Within PBE+U, normal spinel ZnFe2O4 (remark: the highest of several) is found to have a LO phonon frequency at Γ of 568 cm^-1.